First-principles data

## ZnO (P63mc) with B on 2.78% of the Zn sites (1.2×10²¹ cm⁻³), periodic array of neutral dopants, at the undoped r2SCAN lattice, no spin-orbit coupling
DFT-r2SCAN results
remark: not checked against measurements
band velocity relative to the undoped band's (corrected for the array's band folding, at the Fermi surface): 0.98
spectral weight kept by the unfolded band (at the Fermi surface): 94 %
share of the band on B (at the Fermi surface): 0.5 %
share of the band on the replaced atom before doping (at the Fermi surface): 1.2 %